When a (110)-oriented surface of orthorhombic CdBe₄Te₅ (space group No. 36) is calculated with r2SCAN+rVV10, the surface energy is 0.48 J/m².
We ran r²SCAN on a (012)-oriented surface of orthorhombic Tc₃Co (space group No. 59) and found that its surface energy is 3.02 J/m².